DFT-LDA predicts that a sheet of YCl (space group R-3m) (1 layer) has a vacuum work function of 5.0 eV.
GGA-PBE gives Mn3Ge (111) (space group Pm-3m, #221) (t_film = 8.3 Å) a vacuum work function of 4.5 eV.
MS2 predicts that a slab model of the (110) surface of NiZn (with a thickness of about 8 Å) has a vacuum work function of 4.6 eV.
DFT-LDA gives AuCuSn2 (11-20) (space group P-3m1, #164) (t_film = 8.6 Å) a vacuum work function of 4.6 eV.
optB86b-vdW predicts that a free-standing 2D crystal of TaWS4 (space group Cm, #8) (2-layer slab) has a vacuum work function of 6.0 eV.
rSCAN gives the (001) surface of FeSi-type RuSi (space group P213) (4.7 Å film) a vacuum work function of 4.6 eV.
GGA-PBE predicts that ordered Ta0.5Nb0.5C (110) (space group P4/mmm, #123) (t_film = 6.7 Å) has a vacuum work function of 3.5 eV.
GGA-PBEsol predicts that PtCu2 (010) (space group P21/m, #11) (t_film = 4.1 Å) has a vacuum work function of 4.9 eV.